Simulation summary

DFT (r2SCAN) predicts that ZrAsO4 (Cm) (remark: signs depend on the cell's orientation) has a piezo constant e11 of -0.04 C m⁻², a piezo constant e12 of 0.29 C m⁻², a piezo constant e13 of 0.28 C m⁻², a piezo constant e15 of -0.20 C m⁻², a piezo constant e24 of 0.00 C m⁻² and a piezo constant e26 of 0.02 C m⁻².

r2SCAN and HSE06 predicts that La3AlVS7 (P63) (remark: signs depend on the cell's orientation) has a piezo constant e14 of -0.06 C m⁻², a piezo constant e15 of 0.09 C m⁻², a piezo constant e31 of 0.08 C m⁻² and a piezo constant e33 of -1.40 C m⁻².

r2SCAN+rVV10 and r2SCAN gives GaZn2AgTe4 (I-42m, No. 121) (remark: signs depend on the cell's orientation) a piezo constant e14 of 0.02 C m⁻² and a piezo constant e36 of 0.07 C m⁻².

DFT (r2SCAN) gives PbGe4O9 (C2, No. 5) (remark: signs depend on the cell's orientation) a piezo constant e14 of 0.16 C m⁻², a piezo constant e16 of -0.90 C m⁻², a piezo constant e21 of -0.75 C m⁻², a piezo constant e22 of -1.11 C m⁻², a piezo constant e23 of -0.65 C m⁻² and a piezo constant e25 of -0.36 C m⁻².